RPBE ΔSCF on r2SCAN+rVV10 geometries gives a surface Pt atom (bonded to 9 Pt, and to C of the adsorbate; 0.2 Å above the adsorbate-free surface's top heavy atom; one of 2 alike) beside reacted GaEt3 (split into C2H5Ga (on Pt) and 2 × C2H5 (on Pt)) on bare Pt(111) surface (surface coverage 0.94 nm⁻²) (remark: its lab check passed, but had no case like this; other products may be lower) an EB(Pt 4f7/2) (EF = 0, calibrated to one experimental line) of 71.43 eV and a Pt 4f7/2 relative binding energy (substrate line set to zero) of 0.37 eV.